Calculated properties

orthorhombic Hf₄TeS [Amm2, no. 38] / PET-OMAD-S (machine-learned potential) / bulk modulus B0 116 GPa
Sc6MnGeN [F-43m] / MS-B86bl / density of states within about 0.2 eV of the Fermi energy 0.834 states/eV per atom / spin polarization ratio near the Fermi energy -65.40 % / maximum spin magnetic moment on a single atom 3.965 μB
Ti4RuFe3 [I4/mmm], -2.25% biaxial strain in the (001) plane / BLYP / density of states within about 0.4 eV of the Fermi energy 0.509 states/eV per atom
La6In2C [Fm-3m] / DFT-r2SCAN / average volume per atom 30.8 A^3/atom